Computed values

NbWReS6, sheet by DFT-PBE -> computed widest gap near the Fermi level 1.301 eV, computed gap between filled and empty levels 1.301 eV
CoFeScTa (P4mm) by SevenNet-l3i5 (machine-learned potential) -> volume 14.8 Å³ per atom
NbO$_4$Y (P2$_1$) by DFT-PBEsol -> shortest distance between two atoms 1.906 Å
MoNbSSe$_3$ (P3m1), Cl$_\text{S}$ center (next to 3 Nb), substituted fraction x = 1/6 by r2SCAN+D3(BJ) -> substitution energy -0.70 eV
monoclinic Mo2ReS6 (#8) by PBE+D3(BJ) -> density of states within about 0.2 eV of the Fermi level 0.486 states/eV per atom
TaSiC2 (R3m) by DFT-PBEsol (remark: without LO-TO splitting) -> highest zone-center phonon frequency 720 cm⁻¹
double perovskite CrFeLa$_2$O$_6$ (R-3), V$_\text{La}^{×}$ center, 30-atom host supercell by DFT-PBEsol -> net spin moment of the cell 9 μB, largest spin moment on one atom 3.582 μB
1T-HfSe$_2$ (P-3m1), free-standing 2D crystal, 2 ML by DFT (LDA) -> ionization potential 5.67 eV
Mg$_5$O$_7$Zn$_2$ (C2/m), V$_\text{O}^{×}$ center (next to 4 Mg and 2 Zn), 56-atom cell, μ$_i$ = μ$_i$(pure element) by r2SCAN+D3(BJ)-ATM -> formation energy 6.16 eV
FeMnPd$_6$ (Fm-3m), V$_\text{Fe}^{×}$ center, 32-atom cell, μ$_i$ = μ$_i$(pure element) by PET-OMat-S (machine-learned potential) -> formation energy 1.53 eV
Pb$_2$SeSnTe$_2$ (Imm2), (100) face, 8.9 Å thick film by DFT-r2SCAN -> ionization potential 4.50 eV
CaClH (P6$_3$/mmc), (11-20) face, 3.8 Å thick film by DFT-PBE -> ionization potential 5.60 eV